Calculated properties

formula; symmetry; case; functional; remark; result
monoclinic Ba₃SSe₂; C2/c, monoclinic; point defect Sb_S, 1 in 6; GGA-PBEsol; doubtful: two programs disagree under PBEsol; largest atomic spin magnetic moment 0.503 μB
rhombohedral Cu₂TeBr₆; R3̄, rhombohedral; -; DD-PBE0; -; "calculated maximum gap around the Fermi energy 2.272 eV; calculated occupied-unoccupied gap 2.272 eV"
monoclinic GaSi₂GeC₃N; Pm, monoclinic; -; r²SCAN; -; effective mass of electrons 0.45 m_0
monoclinic Sr₃YIr₈; Cm, monoclinic; point defect Heᵢ⁰, 36-atom cell; r²SCAN; -; greatest distance moved by any host atom 0.315 Å